{"formula": "reaction Si(OH)2F-OSi(OH)3 + HF + H3PO4 (aq, Si-O cleavage, SiO2 cluster model)", "case": "3 additional explicit water molecules, 1 M preassociated etchant, associative pathway", "xc": "r²SCAN-D4/SMD//B3LYP-D4", "remark": "this method missed its lab check; the change with temperature is unreliable", "per-bond log10 TST rate (rate in s⁻¹) for 1 M preassociated etchant at T = 80 °C": 6.2, "per-bond log10 TST rate (rate in s⁻¹) for 1 M preassociated etchant at T = 160 °C": 5.1}
{"formula": "H2O2-mediated Ge–O bond scission in the GeO2 model cluster Ge(OGeH3)(OH)2-OGeH3 in water without cleavage of the etchant's O–O bond", "case": "microsolvated by 3 extra waters, 1 mol/L etchant, associative route", "xc": "ωB97M-V/C-PCM//B3LYP-D4", "remark": "this method missed its lab check; the change with temperature is unreliable; a lower path may exist", "log₁₀(k_TST/s⁻¹) per bond (80 °C, [etchant] = 1 M)": -0.8}
{"formula": "rupture of the Si–O bond of Si(OH)3-OSiH3 (a molecular model of SiO2) by F⁻-assisted water attack in aqueous medium", "case": "microsolvated by 3 extra waters, 1 mol/L etchant, associative route", "xc": "PBE0-D3(BJ)/SMD//B3LYP-D4", "remark": "this method missed its lab check; the change with temperature is unreliable", "log₁₀(k_TST/s⁻¹) per bond (80 °C, [etchant] = 1 M)": 0.6}
{"formula": "aqueous-phase Si–O bond scission by HF + H3O⁺ in the SiO2 model cluster Si(OSiH3)2(OH)-OSiH3", "case": "3 additional explicit water molecules, 1 M preassociated etchant, associative pathway", "xc": "LC-ωPBE-D3(BJ)/SMD//B3LYP-D4", "remark": "this method missed its lab check; the change with temperature is unreliable", "per-bond log10 TST rate (rate in s⁻¹) for 1 M preassociated etchant at T = 80 °C": 0.1}
{"formula": "the aqueous cleavage of the Ga-O bond of GaF2(H2O)-OGa(OH)2(H2O) (a cluster model of Ga2O3) by HF", "case": "3 further explicit waters, etchant at 1 mol/L, a path on which the metal first binds the new group", "xc": "PBE0-D3(BJ)/SMD//B3LYP-D4", "remark": "this method missed its lab check; the change with temperature is unreliable; the metal has fewer neighbors than in many solids, so may react far more easily than its film; the metal may hold too few waters; ωB97M-V's barriers on metals are below measured ones; forms with a further bridge, which can be much lower, were left out", "log₁₀(k_TST/s⁻¹) per bond (80 °C, [etchant] = 1 M)": 9.3}
{"formula": "aqueous-phase Al–O bond scission by HF + H3O⁺ in the Al2O3 model cluster AlF2(H2O)-OAl(OH)2(H2O)", "case": "extra explicit H2O: 3, etchant: 1 mol/L, preassociated, pathway: metal binds incoming ligand first", "xc": "LC-ωPBE-D3(BJ)/SMD//B3LYP-D4", "remark": "this method missed its lab check; the change with temperature is unreliable; the metal has fewer neighbors than in many solids, so may react far more easily than its film; the metal may hold too few waters; ωB97M-V's barriers on metals are below measured ones; forms with a further bridge, which can be much lower, were left out", "per-bond log10 TST rate (rate in s⁻¹) for 1 M preassociated etchant at T = 80 °C": 6.8}
{"formula": "hydrolysis of the Si–Si bond in the SiGe cluster model SiH2(OH)-Si(SiH3)(GeH3)2 in aqueous solution", "case": "extra explicit H2O: 3, medium: pure water, mechanism: direct with no adduct", "xc": "PBE0-D3(BJ)/SMD//B3LYP-D4", "remark": "this method missed its lab check; the change with temperature is unreliable", "lg(k/s⁻¹) per bond from Eyring theory in pure H2O at 80 °C": 0.0, "lg(k/s⁻¹) per bond from Eyring theory in pure H2O at 160 °C": 0.7}
{"formula": "HF-induced scission of the Si–O linkage of Si(OH)3-OH in the aqueous phase", "case": "1 further explicit water, etchant at 1 mol/L, associative path", "xc": "DLPNO-CCSD(T)/CBS//B3LYP-D4 plus ωB97M-V/SMD solvation", "remark": "this method missed its lab check; the change with temperature is unreliable", "log₁₀(k_TST/s⁻¹) per bond (80 °C, [etchant] = 1 M)": -1.3}
{"formula": "cleavage of the Si–O bond by H3PO4 in water for the Si(OH)3-OGe(OH)3 cluster model of oxidized SiGe", "case": "microsolvated by 3 extra waters, 1 mol/L etchant, associative route", "xc": "ωB97M-V/C-PCM//B3LYP-D4", "remark": "this method missed its lab check; the change with temperature is unreliable", "log₁₀(k_TST/s⁻¹) per bond (80 °C, [etchant] = 1 M)": 0.8, "log₁₀(k_TST/s⁻¹) per bond (160 °C, [etchant] = 1 M)": 0.7}
{"formula": "the aqueous cleavage of the Sn-O bond of Sn(CH3)(OH)2-OSn(OH)2CH3 (a cluster model of a tin-oxo resist) by acid hydrolysis with H3O⁺", "case": "3 further explicit waters, etchant at 1 mol/L, hydrolysis", "xc": "r²SCAN-D4/SMD//B3LYP-D4", "remark": "this method missed its lab check; the change with temperature is unreliable; rough, as its top isn't a saddle; the metal has fewer neighbors than in many solids, so may react far more easily than its film; the metal may hold too few waters; ωB97M-V's barriers on metals are below measured ones; forms with a further bridge, which can be much lower, were left out", "log₁₀(k_TST/s⁻¹) per bond (80 °C, [etchant] = 1 M)": 11.0, "log₁₀(k_TST/s⁻¹) per bond (160 °C, [etchant] = 1 M)": 11.4}
{"formula": "water attack facilitated by H2SO4(aq) on the SiN_x model cluster Si(OH)3-N(SiH3)2 with rupture of the Si–N bond", "case": "3 additional explicit water molecules, 1 M preassociated etchant, associative pathway", "xc": "PBE0-D3(BJ)/SMD//B3LYP-D4", "remark": "this method missed its lab check; the change with temperature is unreliable; ωB97M-V's Si-N barriers are far below those from measured etch rates", "per-bond log10 TST rate (rate in s⁻¹) for 1 M preassociated etchant at T = 80 °C": 3.1, "per-bond log10 TST rate (rate in s⁻¹) for 1 M preassociated etchant at T = 160 °C": 3.1}
{"formula": "OH⁻-induced Si–O scission of Si(NHSiH3)2(OH)-OSiH3 (SiON cluster model) in water", "case": "microsolvated by 3 extra waters, 1 mol/L etchant, associative route", "xc": "LC-ωPBE-D3(BJ)/SMD//B3LYP-D4", "remark": "this method missed its lab check; the change with temperature is unreliable", "log₁₀(k_TST/s⁻¹) per bond (80 °C, [etchant] = 1 M)": 4.4}
{"formula": "aqueous cleavage of the Sn-O bond of Sn(CH3)(OH)2-OSn(OH)2CH3 (a cluster model of a tin-oxo resist) by F⁻", "case": "explicit solvation by 3 further H2O, 1 mol dm⁻³ etchant, mechanism in which the metal first coordinates the new ligand", "xc": "ωB97M-V/C-PCM//B3LYP-D4", "remark": "this method missed its lab check; the change with temperature is unreliable; the metal has fewer neighbors than in many solids, so may react far more easily than its film; the metal may hold too few waters; ωB97M-V's barriers on metals are below measured ones; forms with a further bridge, which can be much lower, were left out", "log₁₀(k_TST/s⁻¹) per bond (80 °C, [etchant] = 1 M)": 6.6}
{"formula": "aqueous-phase germanium–oxygen bond cleavage by H3PO4 in germanium modeled as the GeH(GeH3)2–OH cluster", "case": "microsolvated by 3 extra waters, 1 mol/L etchant, associative route", "xc": "LC-ωPBE-D3(BJ)/SMD//B3LYP-D4", "remark": "this method missed its lab check; the change with temperature is unreliable; rough, as its top isn't a saddle", "log₁₀(k_TST/s⁻¹) per bond (80 °C, [etchant] = 1 M)": 4.8, "log₁₀(k_TST/s⁻¹) per bond (160 °C, [etchant] = 1 M)": 4.6}
{"formula": "aqueous oxidation of the Si-Si bond of Si(SiH3)F2-SiH3 (a cluster model of silicon) by H2O2 with H3O⁺", "case": "microsolvated by 3 additional waters, 1 M etchant with its components preassociated, oxidation via a stepwise route", "xc": "ωB97M-V/C-PCM//B3LYP-D4", "remark": "this method missed its lab check; the change with temperature is unreliable", "per-bond log10 TST rate (rate in s⁻¹) for 1 M preassociated etchant at T = 80 °C": -4.3}
{"formula": "reaction of the SiO2 model cluster Si(OH)3-OSi(OH)3 with OH⁻ and N(CH3)4⁺ in water that breaks the Si–O bond", "case": "3 additional explicit water molecules, 1 M preassociated etchant, associative pathway", "xc": "PBE0-D3(BJ)/SMD//B3LYP-D4", "remark": "this method missed its lab check; the change with temperature is unreliable", "per-bond log10 TST rate (rate in s⁻¹) for 1 M preassociated etchant at T = 80 °C": 4.0}